tetragonal Ag2 Ca1 Zn2 in I4/mmm, In-on-Ag substitution (In_Ag), 1 in 10 | HSE06 (remark: doubtful: it includes the strain energy of another functional's geometry) | substitution energy -0.22 eV
tetragonal Ir5 Sn7 in I4mm, Ru-on-Ir substitution (Ru_Ir) (9-fold site), 1 in 15 | SevenNet-0 (machine-learned potential) | substitution energy 0.01 eV
Cd3HgSe4 in Pmn21, Ga substituting for Hg, 1 in 4 | LDA (remark: doubtful: it includes the strain energy of another functional's geometry) | substitution energy 0.00 eV
tetragonal B1 Ni2 in I4/mcm, Te-on-B substitution (Te_B), 1 in 8 | MS-B86bl (remark: doubtful: it includes the strain energy of another functional's geometry) | substitution energy 3.83 eV
cubic H6 Rb3 Rh1 in Fm-3m, Sr-on-Rb substitution (Sr_Rb) (6-fold site), 1 in 12 | PET-OMat-S (machine-learned potential) | substitution energy 0.69 eV
tetragonal Al1 Pt1 Ru1 Ti1 in P4mm, Sc-on-Ti substitution (Sc_Ti), 1 in 8 | r2SCAN | substitution energy -0.40 eV
orthorhombic Ga3 In1 P4 in Amm2, Zn-on-In substitution (Zn_In), 1 in 4 | PET-OMat-S (machine-learned potential) | substitution energy 0.00 eV
trigonal S3 Se4 Te1 Zn8 in P3m1, Ga-on-Zn substitution (Ga_Zn) (site 2 of 8), 1 in 24 | r2SCAN+D3(BJ)-ATM | substitution energy 1.77 eV